Computed values

[rev-vdW-DF2] a-SiO₂ surface at a coverage of 4.1 OH/nm², band of the O-H stretch of hydrogen-bonded OH bonded to Si (the 2nd highest in wavenumber of 3 such; one mode per cell) at the reacting site after the step O-H* + SiMe3(NEt2) → O-SiMe2(NEt2)* + CH4, 1.5 nm² cell (remark: not checked against measurements; one small patch, and a learned potential made the glass; the product may have lower forms): per-cell infrared absorption intensity for light polarized normal to the surface = 0.0 km/mol